orthorhombic Na<sub>2</sub>AgSb in Cmcm was studied in r2SCAN+rVV10, where its bulk modulus K equals 28 GPa.

monoclinic TaS<sub>3</sub> in P2<sub>1</sub>/m was studied in r2SCAN meta-GGA, where its energy width ΔE of the transparent range above the lowest plasmon resonance equals 0.00 eV, its width of the hyperbolic energy window equals 0.59 eV, its CIELAB chroma C*<sub>ab</sub> equals 4, its lightness L* equals 65, its a* value equals -4 and its CIE 1976 colour parameter b* equals -1.

orthorhombic Mg<sub>2</sub>FeGaAl<sub>2</sub>O<sub>8</sub> in C222<sub>1</sub> was studied in r2SCAN+U, where its rigidity modulus equals 106 GPa and its elastic modulus equals 270 GPa.

Within Boltzmann equation in r2SCAN+U, perovskite GdTiO<sub>3</sub> (remark: without scattering by spins) is found to have a ratio of κ<sub>ph</sub> along the most conductive direction to that along the least conductive (300 K, Boltzmann equation, r²SCAN+U) of 1.08, a lowest directional κ<sub>L</sub> at room temperature (r2SCAN+U, phonon BTE) of 6.32 W/(m·K) and a κ<sub>l</sub>,avg at room temperature from r²SCAN+U of 6.52 W/(m·K).

Within r2SCAN meta-GGA, SrLu2H4O2 in P-3m1 is found to have a density of 6.82 g/cm³, a ΔE vs. competing phases of 68 meV/atom and a cohesion energy of 4.63 eV per atom.

trigonal Cu<sub>2</sub>BN in P-3m1 was studied in r2SCAN meta-GGA, where its rigidity modulus equals 57 GPa and its elastic modulus equals 141 GPa.

Within r2SCAN meta-GGA, a cubic Mg<sub>3</sub>Bi<sub>2</sub>(111) slab in Ia-3 is found to have an E<sub>surf</sub> of 0.36 J/m².

Within r2SCAN meta-GGA, orthorhombic YNi<sub>2</sub>CuZn<sub>2</sub> in Cmmm is found to have a phonon-limited resistivity at room temperature along the most conductive direction (r2SCAN) of 6.75 μΩ·cm, a r2SCAN electrical resistivity anisotropy ratio (max/min) of 2.11, a phonon-limited resistivity at 77 K from the Ziman formula (r2SCAN) of 1.63 μΩ·cm, a phonon-limited (1/ρ)(dρ/dT) at room temperature from r2SCAN of 0.359 % per K, a r2SCAN Drude scattering time τ at room temperature of 15.9 fs and a r2SCAN plasma frequency of 5.48 eV.

a rhombohedral TiWRe<sub>2</sub>(12-38) slab in R-3m was studied in GGA-PBEsol, where its E<sub>surf</sub> equals 3.68 J/m².

trigonal La<sub>4</sub>Ta<sub>4</sub>W<sub>5</sub>O<sub>27</sub> in P-3c1 was studied in r2SCAN meta-GGA, where its magnetic moment equals 0.00 μB/atom.

Within r2SCAN meta-GGA, cubic Cs<sub>2</sub>MoSiN<sub>4</sub> in F-43m (temperature: 300) is found to have a lattice thermal conductivity along the c axis at room temperature (BTE, r2SCAN) of 7.17 W/(m·K).

Within r2SCAN meta-GGA, monoclinic Fe<sub>2</sub>Al<sub>3</sub>Te<sub>2</sub> in P2/m is found to have an atomic volume of 21.5 A^3/atom.

The (201) surface of Y2Be2SiO7 in P-421m was studied in r2SCAN meta-GGA, where its E<sub>surf</sub> equals 1.46 J/m².

an orthorhombic Rb<sub>2</sub>Zn<sub>5</sub>Sb<sub>4</sub>(100) slab in Cmcm was studied in r2SCAN meta-GGA, where its ionization energy equals 2.66 eV.

orthorhombic ordered Sn<sub>0.5</sub>Ge<sub>0.5</sub>B<sub>3</sub> in Imma was studied in HSE06 hybrid DFT, where its calculated E<sub>g</sub> equals 0.90 eV.

Within r2SCAN meta-GGA, trigonal ordered Mg<sub>0.25</sub>Zn<sub>0.75</sub>O in P3m1 (temperature: 300, grain: 20) is found to have a maximum directional lattice thermal conductivity at room temperature from the Boltzmann transport equation with r2SCAN of 38.25 W/(m·K), an isotopically pure average lattice thermal conductivity at room temperature (r2SCAN, BTE) of 36.90 W/(m·K), a r2SCAN BTE 4ph share of heat-carrying phonon scattering at room temperature of 8.5 %, a phonon mean free path at 50% cumulative lattice thermal conductivity at room temperature (BTE, r2SCAN) of 92.0 nm, a r2SCAN phonon thermal conductivity in the a direction at room temperature from Boltzmann transport theory of 38.25 W/(m·K) and a lattice contribution to the thermal conductivity along b at room temperature (Boltzmann transport, r2SCAN meta-GGA) of 38.25 W/(m·K).

Within r2SCAN+U, orthorhombic Cs<sub>4</sub>BiFeO<sub>6</sub> in Pmmn is found to have a density of 5.82 g/cm³ and a ΔE vs. competing phases of 33 meV/atom.

Within HSE06 hybrid DFT, hexagonal Cu<sub>3</sub>Sc<sub>2</sub>InO<sub>6</sub> in P6<sub>3</sub>/mcm is found to have a highest Γ-point phonon frequency without LO–TO splitting (HSE06) of 739 1/cm, an IR intensity of the strongest mode (HSE06) of 5052 km/mol per formula unit, a ΣI_IR/V (all modes, HSE06) of 48.30 km/mol per Å³, a HSE06 IR intensity ratio I<sub>max</sub>/ΣI of 66 % and a position of the strongest IR peak (HSE06) of 354 1/cm.

orthorhombic Be<sub>7</sub>SiN<sub>6</sub> in Pmm2 (temperature: 300) was studied in Boltzmann equation in the hybrid HSE06, where its HSE06-BTE ⟨κ<sub>l</sub>⟩ at room temperature equals 43.54 W/(m·K), its smallest eigenvalue of κ<sub>lat</sub> (HSE06, phonon BTE, T = 300 K) equals 30.44 W/(m·K), its ratio of maximum to minimum directional lattice thermal conductivity at room temperature from the Boltzmann transport equation with HSE06 equals 1.98, its mean relative phonon linewidth at room temperature (BTE, HSE06) equals 0.76 % and its off-diagonal share of the lattice thermal conductivity at room temperature in an HSE06 BTE calculation equals 1.21 %.

Within r2SCAN+rVV10, rhombohedral Li<sub>2</sub>Sr<sub>2</sub>Ca<sub>2</sub>Ge<sub>2</sub>Te<sub>4</sub>Se<sub>3</sub> in R-3m is found to have a rigidity modulus of 15 GPa and an elastic modulus of 39 GPa.

Within r2SCAN meta-GGA, the (100) surface of PbSc2S4 in Pnma is found to have an ionization energy of 5.51 eV.

trigonal Tl<sub>2</sub>ReO<sub>3</sub>F<sub>3</sub> in P3m1 (start: r²SCAN) was studied in GW (G0W0@r2SCAN), where its calculated E<sub>g</sub> equals 5.12 eV.

chalcopyrite MgSiAs<sub>2</sub> was studied in r2SCAN+rVV10, where its density equals 3.62 g/cm³, its ΔE vs. competing phases equals -21 meV/atom and its cohesion energy equals 3.60 eV per atom.

rhombohedral SrSnSe<sub>2</sub> in R-3m was studied in r2SCAN+rVV10, where its rigidity modulus equals 29 GPa and its elastic modulus equals 72 GPa.